Calculated properties

TPSS gives rock-salt ScN (with the lattice vectors of HfN) a mean density of states in a window of roughly ±0.2 eV centred on EF of 0.019 states/eV per atom.

DFT (PBE) predicts that TaSiC₂ (P3m1) has a mean density of states in a window of roughly ±0.2 eV centred on EF of 0.204 states/eV per atom.